Simulation summary

Calculations on La₂NiRh₄Ge₃ (space group P-4m2) with r2SCAN yield a plasma frequency of 2.61 eV, a root-mean-square Fermi velocity of 2.89 ×10⁵ m/s, a ρλ of 22.3 ×10⁻¹⁶ Ω m², a lowest plasma frequency ω_p of 1.11 eV, a ħω_p (max) of 3.10 eV and a resistivity × MFP along the best axis of 16.0 ×10⁻¹⁶ Ω m².
With r2SCAN, we obtain for Mg₂Ir₃Ge (space group R-3m) a plasma frequency of 3.64 eV, a root-mean-square Fermi velocity of 3.19 ×10⁵ m/s, a ρλ of 13.4 ×10⁻¹⁶ Ω m², a lowest plasma frequency ω_p of 3.00 eV, a ħω_p (max) of 4.67 eV and a resistivity × MFP along the best axis of 9.38 ×10⁻¹⁶ Ω m².
Calculations on Ta₄Nb₄Rh (space group I4/mmm) with r2SCAN yield a plasma frequency of 5.22 eV, a root-mean-square Fermi velocity of 4.56 ×10⁵ m/s, a ρλ of 9.48 ×10⁻¹⁶ Ω m², a lowest plasma frequency ω_p of 4.41 eV, a ħω_p (max) of 6.56 eV and a resistivity × MFP along the best axis of 6.08 ×10⁻¹⁶ Ω m².
Calculations on Sr3RhTi2O9 (space group P-3m1) with r2SCAN yield a plasma frequency of 1.55 eV, a root-mean-square Fermi velocity of 2.03 ×10⁵ m/s, a ρλ of 43.7 ×10⁻¹⁶ Ω m², a lowest plasma frequency ω_p of 0.80 eV, a ħω_p (max) of 1.81 eV and a resistivity × MFP along the best axis of 32.0 ×10⁻¹⁶ Ω m².
Calculations on CaLa₃O₄Se₃ (space group Amm2) with r2SCAN yield a plasma frequency of 3.06 eV, a root-mean-square Fermi velocity of 7.02 ×10⁵ m/s, a ρλ of 41.1 ×10⁻¹⁶ Ω m², a lowest plasma frequency ω_p of 0.19 eV, a ħω_p (max) of 5.15 eV and a resistivity × MFP along the best axis of 15.8 ×10⁻¹⁶ Ω m².
With r2SCAN, we obtain for Pt₂AgSn (space group Fm-3m) a plasma frequency of 7.83 eV, a root-mean-square Fermi velocity of 10.3 ×10⁵ m/s and a ρλ of 8.29 ×10⁻¹⁶ Ω m².
With r2SCAN, we obtain for CaAcZn₂ (space group Fm-3m) a plasma frequency of 4.76 eV, a root-mean-square Fermi velocity of 6.16 ×10⁵ m/s and a ρλ of 14.2 ×10⁻¹⁶ Ω m².
With r2SCAN, we obtain for ZrTiAl₂ (space group P4/mmm) a plasma frequency of 4.75 eV, a root-mean-square Fermi velocity of 4.39 ×10⁵ m/s, a ρλ of 10.2 ×10⁻¹⁶ Ω m², a lowest plasma frequency ω_p of 4.02 eV, a ħω_p (max) of 5.08 eV and a resistivity × MFP along the best axis of 8.92 ×10⁻¹⁶ Ω m².
Calculations on Mg4Pd2PtAg (space group R-3m) with r2SCAN yield a plasma frequency of 7.00 eV, a root-mean-square Fermi velocity of 9.76 ×10⁵ m/s, a ρλ of 10.1 ×10⁻¹⁶ Ω m², a lowest plasma frequency ω_p of 6.85 eV, a ħω_p (max) of 7.07 eV and a resistivity × MFP along the best axis of 9.90 ×10⁻¹⁶ Ω m².
Calculations on MgRh3B (space group P63/mmc) with r2SCAN yield a plasma frequency of 4.31 eV, a root-mean-square Fermi velocity of 3.38 ×10⁵ m/s, a ρλ of 9.92 ×10⁻¹⁶ Ω m², a lowest plasma frequency ω_p of 4.08 eV, a ħω_p (max) of 4.74 eV and a resistivity × MFP along the best axis of 8.00 ×10⁻¹⁶ Ω m².
With r2SCAN, we obtain for TaZn (space group P4/mmm) a plasma frequency of 3.87 eV, a root-mean-square Fermi velocity of 3.85 ×10⁵ m/s, a ρλ of 14.0 ×10⁻¹⁶ Ω m², a lowest plasma frequency ω_p of 3.33 eV, a ħω_p (max) of 4.12 eV and a resistivity × MFP along the best axis of 12.9 ×10⁻¹⁶ Ω m².
Calculations on LaCuAu₄Ga₂ (space group R-3m) with r2SCAN yield a plasma frequency of 5.32 eV, a root-mean-square Fermi velocity of 7.93 ×10⁵ m/s, a ρλ of 14.2 ×10⁻¹⁶ Ω m², a lowest plasma frequency ω_p of 3.13 eV, a ħω_p (max) of 6.13 eV and a resistivity × MFP along the best axis of 10.9 ×10⁻¹⁶ Ω m².
Calculations on La3Au7Ga4 (space group C2/m) with r2SCAN yield a plasma frequency of 3.34 eV, a root-mean-square Fermi velocity of 3.94 ×10⁵ m/s, a ρλ of 19.3 ×10⁻¹⁶ Ω m², a lowest plasma frequency ω_p of 2.71 eV, a ħω_p (max) of 4.03 eV and a resistivity × MFP along the best axis of 13.8 ×10⁻¹⁶ Ω m².
Calculations on Ta₃Mn₂ (space group P4/mmm) with r2SCAN yield a plasma frequency of 4.21 eV, a root-mean-square Fermi velocity of 5.48 ×10⁵ m/s, a ρλ of 15.8 ×10⁻¹⁶ Ω m², a lowest plasma frequency ω_p of 3.08 eV, a ħω_p (max) of 4.67 eV and a resistivity × MFP along the best axis of 13.0 ×10⁻¹⁶ Ω m².
Calculations on SrNi2Al9 (space group I41/amd) with r2SCAN yield a plasma frequency of 3.28 eV, a root-mean-square Fermi velocity of 4.25 ×10⁵ m/s, a ρλ of 21.6 ×10⁻¹⁶ Ω m², a lowest plasma frequency ω_p of 2.78 eV, a ħω_p (max) of 4.10 eV and a resistivity × MFP along the best axis of 15.3 ×10⁻¹⁶ Ω m².
With r2SCAN, we obtain for Ti3RhPtIn3 (space group P-6) a plasma frequency of 2.43 eV, a root-mean-square Fermi velocity of 2.89 ×10⁵ m/s, a ρλ of 27.6 ×10⁻¹⁶ Ω m², a lowest plasma frequency ω_p of 1.69 eV, a ħω_p (max) of 3.46 eV and a resistivity × MFP along the best axis of 14.6 ×10⁻¹⁶ Ω m².
Calculations on Er4Rh7Sb6 (space group Im-3m) with r2SCAN yield a plasma frequency of 2.60 eV, a root-mean-square Fermi velocity of 3.34 ×10⁵ m/s and a ρλ of 24.7 ×10⁻¹⁶ Ω m².
With r2SCAN, we obtain for NiIrS4 (space group P21/c) a plasma frequency of 0.44 eV, a root-mean-square Fermi velocity of 1.03 ×10⁵ m/s, a ρλ of 286 ×10⁻¹⁶ Ω m², a lowest plasma frequency ω_p of 0.36 eV, a ħω_p (max) of 0.48 eV and a resistivity × MFP along the best axis of 245 ×10⁻¹⁶ Ω m².
With r2SCAN, we obtain for Cu2MgO4 (space group Imma) a plasma frequency of 1.89 eV, a root-mean-square Fermi velocity of 2.03 ×10⁵ m/s, a ρλ of 29.9 ×10⁻¹⁶ Ω m², a lowest plasma frequency ω_p of 0.81 eV, a ħω_p (max) of 2.28 eV and a resistivity × MFP along the best axis of 20.5 ×10⁻¹⁶ Ω m².
Calculations on Ba2Ca3Pd4 (space group P21/c) with r2SCAN yield a plasma frequency of 2.05 eV, a root-mean-square Fermi velocity of 3.38 ×10⁵ m/s, a ρλ of 42.7 ×10⁻¹⁶ Ω m², a lowest plasma frequency ω_p of 1.85 eV, a ħω_p (max) of 2.22 eV and a resistivity × MFP along the best axis of 37.4 ×10⁻¹⁶ Ω m².
With r2SCAN, we obtain for MoNiPd4 (space group P2/m) a plasma frequency of 4.59 eV, a root-mean-square Fermi velocity of 3.75 ×10⁵ m/s, a ρλ of 9.77 ×10⁻¹⁶ Ω m², a lowest plasma frequency ω_p of 2.87 eV, a ħω_p (max) of 5.77 eV and a resistivity × MFP along the best axis of 6.34 ×10⁻¹⁶ Ω m².
Calculations on Ca₄AgGa₃ (space group Pmm2) with r2SCAN yield a plasma frequency of 3.60 eV, a root-mean-square Fermi velocity of 4.61 ×10⁵ m/s, a ρλ of 19.5 ×10⁻¹⁶ Ω m², a lowest plasma frequency ω_p of 1.59 eV, a ħω_p (max) of 4.85 eV and a resistivity × MFP along the best axis of 12.3 ×10⁻¹⁶ Ω m².
Calculations on Sr3Ag2Au3 (space group Cmcm) with r2SCAN yield a plasma frequency of 2.94 eV, a root-mean-square Fermi velocity of 5.51 ×10⁵ m/s, a ρλ of 32.6 ×10⁻¹⁶ Ω m², a lowest plasma frequency ω_p of 2.33 eV, a ħω_p (max) of 3.58 eV and a resistivity × MFP along the best axis of 22.5 ×10⁻¹⁶ Ω m².
Calculations on NaPaSe2 (space group R-3m) with r2SCAN+rVV10 yield a plasma frequency of 1.16 eV, a root-mean-square Fermi velocity of 1.83 ×10⁵ m/s, a ρλ of 68.4 ×10⁻¹⁶ Ω m², a lowest plasma frequency ω_p of 0.16 eV, a ħω_p (max) of 1.42 eV and a resistivity × MFP along the best axis of 46.0 ×10⁻¹⁶ Ω m².
Calculations on TaNb₄In (space group C2/m) with r2SCAN yield a plasma frequency of 3.98 eV, a root-mean-square Fermi velocity of 3.50 ×10⁵ m/s, a ρλ of 12.1 ×10⁻¹⁶ Ω m², a lowest plasma frequency ω_p of 3.09 eV, a ħω_p (max) of 4.73 eV and a resistivity × MFP along the best axis of 8.83 ×10⁻¹⁶ Ω m².
Calculations on AcPdPt₂Ga₂ (space group P-3m1) with r2SCAN yield a plasma frequency of 4.68 eV, a root-mean-square Fermi velocity of 6.76 ×10⁵ m/s, a ρλ of 16.9 ×10⁻¹⁶ Ω m², a lowest plasma frequency ω_p of 2.78 eV, a ħω_p (max) of 5.38 eV and a resistivity × MFP along the best axis of 13.3 ×10⁻¹⁶ Ω m².
Calculations on ZrAs₂ (zirconium diarsenide) (space group Pnma) with r2SCAN yield a plasma frequency of 1.76 eV, a root-mean-square Fermi velocity of 4.42 ×10⁵ m/s, a ρλ of 76.5 ×10⁻¹⁶ Ω m², a lowest plasma frequency ω_p of 1.14 eV, a ħω_p (max) of 2.09 eV and a resistivity × MFP along the best axis of 49.5 ×10⁻¹⁶ Ω m².
Calculations on La₂Au₃ZnGe₄ (space group P-4m2) with r2SCAN yield a plasma frequency of 3.92 eV, a root-mean-square Fermi velocity of 7.01 ×10⁵ m/s, a ρλ of 23.9 ×10⁻¹⁶ Ω m², a lowest plasma frequency ω_p of 2.94 eV, a ħω_p (max) of 4.32 eV and a resistivity × MFP along the best axis of 20.1 ×10⁻¹⁶ Ω m².
Calculations on CaMg4Sn2 (space group P42/mnm) with r2SCAN yield a plasma frequency of 2.85 eV, a root-mean-square Fermi velocity of 4.49 ×10⁵ m/s, a ρλ of 29.9 ×10⁻¹⁶ Ω m², a lowest plasma frequency ω_p of 2.53 eV, a ħω_p (max) of 3.00 eV and a resistivity × MFP along the best axis of 28.6 ×10⁻¹⁶ Ω m².
Calculations on ThBC (space group P4₁22) with r2SCAN yield a plasma frequency of 3.37 eV, a root-mean-square Fermi velocity of 4.55 ×10⁵ m/s, a ρλ of 21.9 ×10⁻¹⁶ Ω m², a lowest plasma frequency ω_p of 3.23 eV, a ħω_p (max) of 3.43 eV and a resistivity × MFP along the best axis of 20.0 ×10⁻¹⁶ Ω m².
Calculations on CoNiZnAl (space group F-43m) with r2SCAN yield a plasma frequency of 4.83 eV, a root-mean-square Fermi velocity of 6.28 ×10⁵ m/s and a ρλ of 13.5 ×10⁻¹⁶ Ω m².
Calculations on MgZnMn₄S₈ (space group I-4m2) with r2SCAN yield a plasma frequency of 1.76 eV, a root-mean-square Fermi velocity of 2.84 ×10⁵ m/s, a ρλ of 48.4 ×10⁻¹⁶ Ω m², a lowest plasma frequency ω_p of 1.70 eV, a ħω_p (max) of 1.80 eV and a resistivity × MFP along the best axis of 44.7 ×10⁻¹⁶ Ω m².